With r2SCAN+U, we obtain for CrTa₂O₅N (No. 4) an enthalpy of formation of -2.61 eV/atom. Calculations on Sc₂NiIn₂Sn₄ (No. 65) with r²SCAN yield an unscreened Drude plasma energy of 4.64 eV, a lowest unscreened intraband plasma energy over electric-field directions of 3.20 eV, a lowest plasmon energy of 13.66 eV, a localized surface plasmon resonance quality factor −ε1/ε2 at 633 nm of 0.08, a percentage of solar radiation absorbed by an opaque slab of 37 % and a T_vis of a 10 nm film of 20 %.